{"formula": "orthorhombic Ga3Ba3Ge2", "sg": "#63", "xc": "r2SCAN meta-GGA", "unscreened free-electron (Drude) plasma energy [eV]": 2.12, "lowest unscreened intraband plasma energy over electric-field directions [eV]": 1.07, "lowest-energy plasmon [eV]": 10.98, "solar absorptance α_s (opaque) [%]": 53, "visible light transmittance of a 10 nm film [%]": 29, "energy width ΔE of the hyperbolic window [eV]": 0.26}
{"formula": "hexagonal MoSc6Sb2", "sg": "#189", "xc": "r2SCAN meta-GGA", "unscreened free-electron (Drude) plasma energy [eV]": 1.22, "lowest unscreened intraband plasma energy over electric-field directions [eV]": 1.02, "lowest-energy plasmon [eV]": 14.69, "−Re(ε)/Im(ε) at a wavelength of 633 nm": 0.09, "solar absorptance α_s (opaque) [%]": 48, "visible light transmittance of a 10 nm film [%]": 31}
{"formula": "MgPtGa6", "sg": "C2/m", "xc": "r2SCAN meta-GGA", "unscreened free-electron (Drude) plasma energy [eV]": 6.03, "lowest unscreened intraband plasma energy over electric-field directions [eV]": 5.55, "lowest-energy plasmon [eV]": 13.94, "−Re(ε)/Im(ε) at a wavelength of 633 nm": 0.48, "solar absorptance α_s (opaque) [%]": 26, "visible light transmittance of a 10 nm film [%]": 14}
{"formula": "ScNi6Ge6", "sg": "Immm", "xc": "r2SCAN meta-GGA", "unscreened free-electron (Drude) plasma energy [eV]": 3.29, "lowest unscreened intraband plasma energy over electric-field directions [eV]": 2.47, "lowest-energy plasmon [eV]": 18.30, "solar absorptance α_s (opaque) [%]": 46, "visible light transmittance of a 10 nm film [%]": 24, "energy width ΔE of the hyperbolic window [eV]": 0.00}
{"formula": "hexagonal Rh3Ca5", "sg": "#193", "xc": "r2SCAN meta-GGA", "unscreened free-electron (Drude) plasma energy [eV]": 2.79, "lowest unscreened intraband plasma energy over electric-field directions [eV]": 1.54, "lowest-energy plasmon [eV]": 5.63, "−Re(ε)/Im(ε) at a wavelength of 633 nm": 0.21, "solar absorptance α_s (opaque) [%]": 44, "visible light transmittance of a 10 nm film [%]": 36}
{"formula": "rhombohedral PdV2C", "sg": "#166", "xc": "r2SCAN meta-GGA", "unscreened free-electron (Drude) plasma energy [eV]": 5.22, "lowest unscreened intraband plasma energy over electric-field directions [eV]": 3.38, "lowest-energy plasmon [eV]": 11.67, "−Re(ε)/Im(ε) at a wavelength of 633 nm": 0.27, "solar absorptance α_s (opaque) [%]": 37, "visible light transmittance of a 10 nm film [%]": 24}
{"formula": "tetragonal IrRu2ScC", "sg": "#123", "xc": "r2SCAN meta-GGA", "unscreened free-electron (Drude) plasma energy [eV]": 4.20, "lowest unscreened intraband plasma energy over electric-field directions [eV]": 3.69, "lowest-energy plasmon [eV]": 12.28, "solar absorptance α_s (opaque) [%]": 49, "visible light transmittance of a 10 nm film [%]": 17, "energy width ΔE of the hyperbolic window [eV]": 0.00}
{"formula": "Ba4Mg3Ga", "sg": "P4/mmm", "xc": "r2SCAN meta-GGA", "unscreened free-electron (Drude) plasma energy [eV]": 3.27, "lowest unscreened intraband plasma energy over electric-field directions [eV]": 2.63, "lowest-energy plasmon [eV]": 8.61, "−Re(ε)/Im(ε) at a wavelength of 633 nm": 0.24, "solar absorptance α_s (opaque) [%]": 40, "visible light transmittance of a 10 nm film [%]": 37}
{"formula": "orthorhombic AlGaSc2", "sg": "#51", "xc": "r2SCAN meta-GGA", "unscreened free-electron (Drude) plasma energy [eV]": 3.55, "lowest unscreened intraband plasma energy over electric-field directions [eV]": 3.42, "lowest-energy plasmon [eV]": 14.44, "−Re(ε)/Im(ε) at a wavelength of 633 nm": 0.08, "solar absorptance α_s (opaque) [%]": 42, "visible light transmittance of a 10 nm film [%]": 18}
{"formula": "antiperovskite Mn3ZnN", "sg": "Pm-3m", "xc": "r2SCAN meta-GGA", "unscreened free-electron (Drude) plasma energy [eV]": 1.98, "lowest-energy plasmon [eV]": 14.40, "solar absorptance α_s (opaque) [%]": 50, "visible light transmittance of a 10 nm film [%]": 27, "average interband dielectric loss factor ε″ over the 800–2500 nm band": 28}
{"formula": "rhombohedral Pt6Sr2SiAs", "sg": "#166", "xc": "r2SCAN meta-GGA", "unscreened free-electron (Drude) plasma energy [eV]": 3.67, "lowest unscreened intraband plasma energy over electric-field directions [eV]": 2.39, "lowest-energy plasmon [eV]": 11.42, "solar absorptance α_s (opaque) [%]": 46, "visible light transmittance of a 10 nm film [%]": 29, "energy width ΔE of the hyperbolic window [eV]": 0.00}
{"formula": "orthorhombic Sn2Al2Y", "sg": "#63", "xc": "r2SCAN meta-GGA", "unscreened free-electron (Drude) plasma energy [eV]": 5.08, "lowest unscreened intraband plasma energy over electric-field directions [eV]": 4.31, "lowest-energy plasmon [eV]": 14.47, "−Re(ε)/Im(ε) at a wavelength of 633 nm": 0.69, "solar absorptance α_s (opaque) [%]": 25, "visible light transmittance of a 10 nm film [%]": 14}
{"formula": "orthorhombic AgPt2Ca3", "sg": "#65", "xc": "r2SCAN meta-GGA", "unscreened free-electron (Drude) plasma energy [eV]": 4.85, "lowest unscreened intraband plasma energy over electric-field directions [eV]": 4.53, "lowest-energy plasmon [eV]": 10.03, "−Re(ε)/Im(ε) at a wavelength of 633 nm": 1.1, "solar absorptance α_s (opaque) [%]": 35, "visible light transmittance of a 10 nm film [%]": 39}
{"formula": "tetragonal ZnPd2La2", "sg": "#127", "xc": "r2SCAN meta-GGA", "unscreened free-electron (Drude) plasma energy [eV]": 3.62, "lowest unscreened intraband plasma energy over electric-field directions [eV]": 3.49, "lowest-energy plasmon [eV]": 11.07, "−Re(ε)/Im(ε) at a wavelength of 633 nm": 0.48, "solar absorptance α_s (opaque) [%]": 40, "visible light transmittance of a 10 nm film [%]": 34}
{"formula": "orthorhombic Sc5AsSe4", "sg": "#71", "xc": "r2SCAN meta-GGA", "unscreened free-electron (Drude) plasma energy [eV]": 5.21, "lowest unscreened intraband plasma energy over electric-field directions [eV]": 5.06, "lowest-energy plasmon [eV]": 18.39, "−Re(ε)/Im(ε) at a wavelength of 633 nm": 0.21, "solar absorptance α_s (opaque) [%]": 47, "visible light transmittance of a 10 nm film [%]": 78}
{"formula": "rhombohedral Nb2TaIn2S6", "sg": "#155", "xc": "r2SCAN+rVV10", "unscreened free-electron (Drude) plasma energy [eV]": 2.15, "lowest unscreened intraband plasma energy over electric-field directions [eV]": 0.61, "lowest-energy plasmon [eV]": 19.66, "solar absorptance α_s (opaque) [%]": 64, "visible light transmittance of a 10 nm film [%]": 44, "energy width ΔE of the hyperbolic window [eV]": 0.27}
{"formula": "monoclinic CePb2K3Se6", "sg": "#12", "xc": "r2SCAN+rVV10", "unscreened free-electron (Drude) plasma energy [eV]": 1.59, "lowest unscreened intraband plasma energy over electric-field directions [eV]": 0.16, "lowest-energy plasmon [eV]": 0.64, "above-plasmon transparency window width [eV]": 0.00, "solar absorptance α_s (opaque) [%]": 77, "visible light transmittance of a 10 nm film [%]": 77}
{"formula": "tetragonal Al2InRh3", "sg": "#123", "xc": "r2SCAN meta-GGA", "unscreened free-electron (Drude) plasma energy [eV]": 5.06, "lowest unscreened intraband plasma energy over electric-field directions [eV]": 4.87, "lowest-energy plasmon [eV]": 19.27, "solar absorptance α_s (opaque) [%]": 45, "visible light transmittance of a 10 nm film [%]": 29, "energy width ΔE of the hyperbolic window [eV]": 0.00}
{"formula": "tetragonal InSb2Te", "sg": "#123", "xc": "r2SCAN+rVV10", "unscreened free-electron (Drude) plasma energy [eV]": 8.01, "lowest unscreened intraband plasma energy over electric-field directions [eV]": 7.76, "lowest-energy plasmon [eV]": 14.71, "−Re(ε)/Im(ε) at a wavelength of 633 nm": 0.73, "solar absorptance α_s (opaque) [%]": 24, "visible light transmittance of a 10 nm film [%]": 20}
{"formula": "orthorhombic Zn4AgPd3", "sg": "#47", "xc": "r2SCAN meta-GGA", "unscreened free-electron (Drude) plasma energy [eV]": 7.19, "lowest unscreened intraband plasma energy over electric-field directions [eV]": 6.21, "−Re(ε)/Im(ε) at a wavelength of 633 nm": 1.8, "solar absorptance α_s (opaque) [%]": 24, "visible light transmittance of a 10 nm film [%]": 48, "energy width ΔE of the hyperbolic window [eV]": 0.00}
{"formula": "cubic AlRuCrV", "sg": "#216", "xc": "r2SCAN meta-GGA", "unscreened free-electron (Drude) plasma energy [eV]": 3.25, "lowest-energy plasmon [eV]": 19.68, "solar absorptance α_s (opaque) [%]": 48, "visible light transmittance of a 10 nm film [%]": 19, "average interband dielectric loss factor ε″ over the 800–2500 nm band": 18}
{"formula": "Fe3Co4Ge2", "sg": "P-3m1", "xc": "r2SCAN meta-GGA", "unscreened free-electron (Drude) plasma energy [eV]": 5.66, "lowest unscreened intraband plasma energy over electric-field directions [eV]": 5.29, "solar absorptance α_s (opaque) [%]": 41, "visible light transmittance of a 10 nm film [%]": 21, "average interband dielectric loss factor ε″ over the 800–2500 nm band": 20}
{"formula": "tetragonal CoMoTa2", "sg": "#123", "xc": "r2SCAN meta-GGA", "unscreened free-electron (Drude) plasma energy [eV]": 4.58, "lowest-energy plasmon [eV]": 21.92, "solar absorptance α_s (opaque) [%]": 42, "visible light transmittance of a 10 nm film [%]": 15, "energy width ΔE of the hyperbolic window [eV]": 0.00, "average interband dielectric loss factor ε″ over the 800–2500 nm band": 28}
{"formula": "orthorhombic Al2AgSrSi", "sg": "#44", "xc": "r2SCAN meta-GGA", "unscreened free-electron (Drude) plasma energy [eV]": 4.32, "lowest unscreened intraband plasma energy over electric-field directions [eV]": 2.99, "lowest-energy plasmon [eV]": 13.49, "interband transition threshold [eV]": 0.33, "solar absorptance α_s (opaque) [%]": 48, "visible light transmittance of a 10 nm film [%]": 24}
{"formula": "orthorhombic In2Pd5Ca", "sg": "#71", "xc": "r2SCAN meta-GGA", "unscreened free-electron (Drude) plasma energy [eV]": 4.09, "lowest unscreened intraband plasma energy over electric-field directions [eV]": 3.12, "lowest-energy plasmon [eV]": 9.03, "−Re(ε)/Im(ε) at a wavelength of 633 nm": 0.35, "solar absorptance α_s (opaque) [%]": 38, "visible light transmittance of a 10 nm film [%]": 26}
{"formula": "monoclinic Y6CO3N2", "sg": "#12", "xc": "r2SCAN meta-GGA", "unscreened free-electron (Drude) plasma energy [eV]": 4.98, "lowest unscreened intraband plasma energy over electric-field directions [eV]": 4.86, "lowest-energy plasmon [eV]": 1.98, "above-plasmon transparency window width [eV]": 0.32, "−Re(ε)/Im(ε) at a wavelength of 633 nm": 0.21, "solar absorptance α_s (opaque) [%]": 44}
{"formula": "Zr2Ru", "sg": "P4/mmm", "xc": "r2SCAN meta-GGA", "unscreened free-electron (Drude) plasma energy [eV]": 4.17, "lowest unscreened intraband plasma energy over electric-field directions [eV]": 3.43, "lowest-energy plasmon [eV]": 12.71, "−Re(ε)/Im(ε) at a wavelength of 633 nm": 0.05, "solar absorptance α_s (opaque) [%]": 40, "visible light transmittance of a 10 nm film [%]": 19}
{"formula": "rhombohedral PdY8Ge3Te4", "sg": "#166", "xc": "r2SCAN+rVV10", "unscreened free-electron (Drude) plasma energy [eV]": 1.74, "lowest-energy plasmon [eV]": 14.82, "solar absorptance α_s (opaque) [%]": 62, "visible light transmittance of a 10 nm film [%]": 41, "energy width ΔE of the hyperbolic window [eV]": 0.00, "average interband dielectric loss factor ε″ over the 800–2500 nm band": 11}
{"formula": "tetragonal AgPdSc2", "sg": "#123", "xc": "r2SCAN meta-GGA", "unscreened free-electron (Drude) plasma energy [eV]": 6.02, "lowest unscreened intraband plasma energy over electric-field directions [eV]": 5.92, "lowest-energy plasmon [eV]": 11.36, "−Re(ε)/Im(ε) at a wavelength of 633 nm": 0.67, "solar absorptance α_s (opaque) [%]": 39, "visible light transmittance of a 10 nm film [%]": 58}
{"formula": "Ni7GaSb2As2", "sg": "I4/mmm", "xc": "r2SCAN meta-GGA", "unscreened free-electron (Drude) plasma energy [eV]": 4.26, "lowest unscreened intraband plasma energy over electric-field directions [eV]": 1.87, "lowest-energy plasmon [eV]": 17.70, "−Re(ε)/Im(ε) at a wavelength of 633 nm": 0.43, "solar absorptance α_s (opaque) [%]": 33, "visible light transmittance of a 10 nm film [%]": 22}
{"formula": "Pd8Zn2In", "sg": "Immm", "xc": "r2SCAN meta-GGA", "unscreened free-electron (Drude) plasma energy [eV]": 4.26, "lowest unscreened intraband plasma energy over electric-field directions [eV]": 4.12, "−Re(ε)/Im(ε) at a wavelength of 633 nm": 0.27, "solar absorptance α_s (opaque) [%]": 37, "visible light transmittance of a 10 nm film [%]": 23, "energy width ΔE of the hyperbolic window [eV]": 0.00}
{"formula": "Ti2IrAl3", "sg": "P63/mmc", "xc": "r2SCAN meta-GGA", "unscreened free-electron (Drude) plasma energy [eV]": 2.56, "lowest unscreened intraband plasma energy over electric-field directions [eV]": 2.25, "lowest-energy plasmon [eV]": 18.69, "−Re(ε)/Im(ε) at a wavelength of 633 nm": 0.06, "solar absorptance α_s (opaque) [%]": 44, "visible light transmittance of a 10 nm film [%]": 23}